{"formula": "cubic RhSn2", "sg": "Fm-3m, No. 225", "expt.": "RhSn2 (C16, I4/mcm): band gap = 0 eV (a metal, no gap)", "xc": "HISS", "calculated VBM–CBM gap [eV]": 0.00}
{"formula": "BaCu", "sg": "R-3m", "xc": "MS1", "remark": "doubtful: it includes the strain energy of another functional's geometry", "formation enthalpy [eV/atom]": -0.05}